Calculated properties

With DFT (PBEsol), we obtain for BiAu in #70 a formation energy per atom of 0.0 eV per atom.

Calculations on zirconium diselenide (ZrSe2) in #12 with optB88-vdW (remark: doubtful: it includes the strain energy of another functional's geometry) yield a formation energy per atom of -1.3 eV per atom.